DFT results

formula, symmetry, case, method, remark, result
Mg₃RhCu₂, "P4/mmm, no. 123", "(110) face, 11.1 Å film", DFT (r2SCAN), doubtful, density of states within about 0.2 eV of the Fermi level 0.465 states/eV per atom
Zr₆Sn₂O, "P4/mnc, no. 128", "Hf_{Zr} (13-fold site), 1 in 24", DFT (r2SCAN), -, density of states within about 0.4 eV of the Fermi level 0.633 states/eV per atom